Formula & Space group & Case & Method & Result \\
\hline
SnHgS2 & P-1 & (110) surface, 9.2 Å film & PBEsol & work function 4.82 eV \\
Y2RuF2 & I4/mmm & (101) surface, 13.5 Å film & r2SCAN & mean distance to the nearest neighbour 2.385 Å; distance between the film's outermost nuclei 14.98 Å; shortest distance between two atoms 2.223 Å \\